First-principles data

r²SCAN gives Au2PbSb (space group P4/mmm) (on the lattice of Au2SnSb) a near-Fermi-level density of states (DOS, window half-width ≈ 0.2 eV) of 0.417 states/eV per atom and a Fermi velocity averaged over the Fermi surface of 11.74 10⁵ m/s. r2SCAN+rVV10 gives NiAs-type NbS a near-Fermi-level density of states (DOS, window half-width ≈ 0.2 eV) of 0.666 states/eV per atom and a Fermi velocity averaged over the Fermi surface of 5.443 10⁵ m/s. HSE predicts that intermetallic V3Al (space group P63/mmc) (remark: doubtful: the average over energy may be far from the value at the Fermi level itself, and can even change the other way) has a near-Fermi-level density of states (DOS, window half-width ≈ 0.2 eV) of 0.657 states/eV per atom. r²SCAN gives LaZn2GeC (space group Cmcm) a near-Fermi-level density of states (DOS, window half-width ≈ 0.2 eV) of 0.410 states/eV per atom. HSE predicts that silver aluminum tin antimonide (Ag4AlSnSb2) (space group P-4m2) has a near-Fermi-level density of states (DOS, window half-width ≈ 0.2 eV) of 0.238 states/eV per atom. LDA predicts that intermetallic HfPdBi (space group P-62m) has a near-Fermi-level density of states (DOS, window half-width ≈ 0.2 eV) of 0.748 states/eV per atom. GGA-PBEsol gives intermetallic TaPt6Sn (space group P4/mmm) (biaxial ε_∥ = -3%, (001) plane) a near-Fermi-level density of states (DOS, window half-width ≈ 0.2 eV) of 0.599 states/eV per atom, a strain energy of 34.07 meV/atom and a mean in-plane stress (negative in compression) of -12.24 GPa. GGA-PBEsol predicts that α-MoB has a near-Fermi-level density of states (DOS, window half-width ≈ 0.2 eV) of 0.326 states/eV per atom, a polycrystalline shear modulus in the Voigt-Reuss-Hill approximation of 218.9 GPa, a modulus of elasticity (Hill average) of 537.5 GPa, a C11 of 584.8 GPa, a C12 of 208.3 GPa and a C13 of 197.3 GPa. When MoB (I41/amd) is measured, the Young's modulus is 345 GPa (α, 298 K).